First-principles data

P substituting for Si adjacent to Cl substituting for C (P_Si–Cl_C) in 4H-SiC (4H polytype, charge +1, spin 1/2, on the hexagonal site of C and the hexagonal site of Si, about Cs symmetry, nucleus: C with 4 Si at 1.86 to 1.89 Å, 4.39 Å from the atom with the most spin, mean of 2 alike) was studied in r2SCAN on HSE06 geometries (remark: in a test radical the isotropic part was over 25% off the all-electron value), where its isotropic HFCC for ¹³C equals 23.7 MHz and its dipolar ¹³C hyperfine coupling constant T (A∥ = a_iso + 2T) equals 1.07 MHz.
Substitutional Ga (Ga_C) in cubic diamond (C) (charge 0, spin 1/2, about C3v symmetry, nucleus: C with 3 C at 1.50 to 1.52 Å and 1 Ga at 1.78 Å, 2.92 Å from the atom with the most spin, mean of 3 alike) was studied in DD-PBE0 on HSE06 geometries, where its isotropic HFCC for ¹³C equals 1.48 MHz, its dipolar ¹³C hyperfine coupling constant T (A∥ = a_iso + 2T) equals 4.75 MHz and its atomic spin population (Voronoi partitioning) equals 0.034 electrons.